α-aluminum(III) oxide, Zr–Zr complex (Zr$_{\mathrm{Al}}$–Zr$_{\mathrm{Al}}$), charge +1, spin 1/2, about D3 symmetry, nucleus: O with 3 Al at 1.85 to 2.00 Å and 1 Zr at 2.02 Å, 2.02 Å from the atom with the most spin, mean of 6 alike
functional: PBEsol on HSE06 geometries
remark: the sign means little, as η is near 1
quadrupole coupling eQVzz/h of ¹⁷O: 2.43 MHz

monoclinic hafnium(IV) oxide in P2$_1$/c, Nb on the Hf site, charge 0, spin 1/2, about C1 symmetry, nucleus: O with 1 Nb at 2.00 Å and 2 Hf at 2.07 to 2.13 Å, 2.0 Å from the atom with the most spin
functional: r2SCAN on HSE06 geometries
remark: the sign means little, as η is near 1
quadrupole coupling eQVzz/h of ¹⁷O: 1.45 MHz